Calculated properties

According to HSEsol, orthorhombic ZnErCsTe3 (Cmcm, #63) (remark: 4f levels left out) has a computed min. direct gap of 2.03 eV. As measured, it has a band gap of 2.12 eV (orthorhombic, approximate). At the r2SCANh level, potassium red bronze (Mo3KO9) shows a computed min. direct gap of 1.16 eV. According to LAK, gray As (R-3m, #166) (remark: it relaxed far from the starting structure) has a computed min. direct gap of 1.05 eV. Experimentally, As (black arsenic, Cmce) has a band gap of 0.3 eV (direct, bulk). At the G0W0@r2SCAN level, monoclinic InCsTe2 (C2/c, #15) (geometry: r2SCAN-rVV10) shows a computed min. direct gap of 2.83 eV.